Compound & Space group & System & Theory & Remark & Result \\
\hline
GdNaCs2HF5 & P3m1, trigonal & - & r²SCAN & the magnetic order is undecided & total magnetic moment per atom 0.70 Bohr magnetons per atom \\
VRh4Cu3 & C2/m & (11-1) surface & r²SCAN & - & work function 4.85 eV \\
ordered In2Se2.5S0.5 & I-4m2, tetragonal & - & r2SCAN+rVV10 & - & formation enthalpy -0.68 eV/atom \\
Ga2Mg29Te32 (110) & P-42m, tetragonal & - & r2SCAN+rVV10 & - & surface energy σ 0.48 J/m² \\